Crystal  Case  Functional  Remark  Kinetic energy of the projectile [eV]
fluorinated monoclinic HfO₂(1̄11) surface with 18.3 F atoms per nm²  one impact of a neutral 25 eV Xe atom, normal incidence, aimed 0.1 Å from the highest Hf atom, on a line passing 0.54 Å from an F 1.8 Å above the top and 0.10 Å from an Hf at the top, slab at 0 K, at the moment of greatest force on the projectile  r²SCAN molecular dynamics  the total energy wasn't well conserved; one trajectory, not a mean  2.51